Computed values

CaNiCuZn [R3m, #160]; r2SCAN; DOS at the Fermi level 0.48 per eV per atom